First-principles data

At the r2SCAN+D3(BJ) level, Al3BP3As in Pmm2 shows a formation energy per atom of -0.4 eV/atom.